Calculated properties

When AuNi4Zr (F-43m) is calculated with r2SCAN, the d ln M/d ln V is 4.99 and the K is 200 GPa. We ran r2SCAN on AgAl2LaPd (P4/nmm) and found that its plasma frequency ω_p is 4.42 eV, its RMS Fermi velocity is 4.96 ×10⁵ m/s, its bulk resistivity × electron mean free path is 13.4 ×10⁻¹⁶ Ω m², its smallest intraband plasma frequency is 3.31 eV, its maximum plasma frequency is 4.88 eV and its electrical resistivity times electron mean free path (ρ·λ) for transport along the best axis is 10.8 ×10⁻¹⁶ Ω m².